Crystal  System  Method  Remark  ¹⁷O quadrupolar coupling constant C_Q [MHz]
non-crystalline In–Ga–Zn oxide with [In]:[Ga]:[Zn] = 1:3:6  O atom (bonded to 1 Ga and 2 Zn; 3.23 Å from the defect) at an O vacancy holding one H (charge +1; as H on metal; the missing O was bonded to 2 Ga and 2 Zn; nearest metals Ga at 1.9 Å, Zn at 2.1 Å, Zn at 2.5 Å, Ga at 3.0 Å and Zn at 3.1 Å)  HSE06 on r²SCAN geometries  such values missed their lab check; a learned potential made the glass  5.13